Computed values

Al3V in I4/mmm, antisite disorder, D022 structure, long-range order parameter 0.00, where 1 is ordered and 0 random, begun with parallel moments, atoms at rest, averaged over directions by r2SCAN + Kubo-Greenwood on PBEsol geometries (remark: not checked against measurements; some moments ended antiparallel, which may not be the lowest order; a cell changed shape, which a film might not allow; this functional tends to overestimate metals' moments) → spin-resolved residual resistivity for spin aligned with the starting magnetization 300 uOhm cm, spin-resolved residual resistivity for spin opposite to the starting magnetization 280 uOhm cm
Ni3Al in Pm-3m, randomly placed Ni atoms on Al sites, 12.0 per 100 lattice sites, or 48% of the Al sites, begun with parallel moments, atoms at rest, averaged over directions by PBEsol + Kubo-Greenwood (remark: spin-orbit coupling, which is left out, would probably raise it; any ferromagnetism of this host is weak, and may not be real) → spin-resolved residual resistivity for spin aligned with the starting magnetization 48 uOhm cm, spin-resolved residual resistivity for spin opposite to the starting magnetization 66 uOhm cm
Al3Ti in #139, titanium atoms randomly occupying aluminum lattice sites, D022 lattice, 8% of Al sites (6.2 per 100 sites overall), ferromagnetic start, static ions (no phonons), orientation-averaged by LDA + Kubo-Greenwood on PBEsol geometries (remark: relaxed without spin) → spin-resolved residual resistivity for spin aligned with the starting magnetization 280 uOhm cm, spin-resolved residual resistivity for spin opposite to the starting magnetization 280 uOhm cm
VSi2 in P6222, antisite disorder, long-range order parameter 0.50, where 1 is ordered and 0 random, begun with parallel moments, atoms at rest, averaged over directions by PBEsol + Kubo-Greenwood (remark: not checked against measurements; the host has few or slow carriers, so it may be off severalfold; the lattice partly rebuilt itself on relaxing; a cell changed shape, which a film might not allow) → spin-resolved residual resistivity for spin aligned with the starting magnetization 390 uOhm cm, spin-resolved residual resistivity for spin opposite to the starting magnetization 390 uOhm cm
a-Ni72Al18N10, melt-quenched, ferromagnetic initial moments, static lattice by PBEsol + Kubo-Greenwood (remark: this method missed its lab check on glasses; a learned potential made the glass) → residual resistivity for spin along the initial magnetization, that channel alone 250 uOhm cm, ρ0↓ with ↓ antiparallel to the starting moments 250 uOhm cm
Cu in Fm-3m, randomly placed Mn atoms on Cu sites, 2.9 per 100 lattice sites, begun with parallel moments, atoms at rest, averaged over directions by PBEsol + Kubo-Greenwood (remark: over 15% unsure, as the sampled cells differ; functionals differ widely on it; from only two cells) → spin-resolved residual resistivity for spin aligned with the starting magnetization 2.2 uOhm cm, spin-resolved residual resistivity for spin opposite to the starting magnetization 33 uOhm cm
TiSi in #62, titanium atoms randomly occupying silicon lattice sites, defect site fraction 12.0/100 overall, 24% on Si sites, FM initial guess, static ions, mean over x, y and z by PBEsol + Kubo-Greenwood (remark: may be somewhat high, as the method gives the perfect crystal a resistivity too; the host has few or slow carriers, so it may be off severalfold; the lattice partly rebuilt itself on relaxing; a cell changed shape, which a film might not allow; relaxed without spin) → spin-resolved residual resistivity for spin aligned with the starting magnetization 360 uOhm cm, spin-resolved residual resistivity for spin opposite to the starting magnetization 360 uOhm cm